* ZrAsBr (space group P3m1, No. 156), 2D form, 3-layer slab: MACE-MPA-0+D3(BJ) (machine-learned potential) cleavage energy 0.56 J/m2
* ZrOS (space group P3m1, No. 156), 2D form, 1 ML: rev-vdW-DF2 cleavage energy 0.44 J/m2
* BN (space group P-6m2), sheet, 1 layer: rev-vdW-DF2 cleavage energy 0.35 J/m2
* BiVC2 (space group P6_3mc, No. 186), 2D form, 3-layer slab: PBE+D3(BJ) cleavage energy 0.62 J/m2
* α-As, 2D form, 2-layer slab: rev-vdW-DF2 (remark: doubtful) cleavage energy 0.61 J/m2
* Ta2PdS6 (space group C2/m, No. 12), 2D form, 1 ML: rev-vdW-DF2 cleavage energy 0.44 J/m2
* WSeTe (space group P-3m1, No. 164), 2D form, 2-layer slab: PET-OMat-S+D3(BJ) (machine-learned potential) cleavage energy 0.54 J/m2
* SnGeBr2I2 (space group P2/m), sheet, 1 layer: r2SCAN+rVV10 cleavage energy 0.19 J/m2
* HfSSe (space group P3m1, No. 156), 2D form, 5-layer slab: SevenNet-0+D3(BJ) (machine-learned potential) cleavage energy 0.46 J/m2
* α-PbO, 2D form, 3-layer slab: rev-vdW-DF2 cleavage energy 0.29 J/m2
* SbAsI6 (space group R3, No. 146), 2D form, 2-layer slab: PBE+D3(BJ) cleavage energy 0.23 J/m2
* PtS2 (space group P-3m1, No. 164), 2D form, 4-layer slab: PET-OMAD-S+D3(BJ) (machine-learned potential) cleavage energy 0.97 J/m2
* Mo2S3Se (space group P2_1/m, No. 11), 2D form, 1 ML: PET-OMat-S+D3(BJ) (machine-learned potential) cleavage energy 0.50 J/m2
* WS2 (space group P63/mmc), sheet, 2 layers: PBE+D3(BJ) cleavage energy 0.57 J/m2
* BeCl2 (space group P-3m1, No. 164), 2D form, 1 ML: r2SCAN+D3(BJ) cleavage energy 0.23 J/m2
* α-SnO (space group P4/nmm, No. 129), 2D form, 1 ML: PBE+D3(BJ) cleavage energy 0.55 J/m2
* 4H-SnS2, 2D form, 2-layer slab: PET-MAD-S 1.6+D3(BJ) (machine-learned potential) cleavage energy 0.31 J/m2
* 3R-ZrCl2 (space group R3m), sheet, 1 layer: PBE+D3(BJ) cleavage energy 0.32 J/m2
* BiSbTe3 (space group R3m, No. 160), 2D form, 2-layer slab: PBE+D3(BJ) cleavage energy 0.46 J/m2
* H4SnN2F2 (space group C2/m, No. 12), 2D form, 2-layer slab: rev-vdW-DF2 cleavage energy 0.48 J/m2
* ScVTe10 (space group Amm2, No. 38), 2D form, 1 ML: PBE+D3(BJ) (remark: doubtful) cleavage energy 0.37 J/m2
* t-BaSnF4, 2D form, 2-layer slab: PBE+D3(BJ) cleavage energy 0.28 J/m2
* orthorhombic GeS, 2D form, 3-layer slab: DFT-LDA cleavage energy 0.59 J/m2
* CuSnO2 (space group P4mm, No. 99), 2D form, 2-layer slab: r2SCAN+D3(BJ) cleavage energy 0.33 J/m2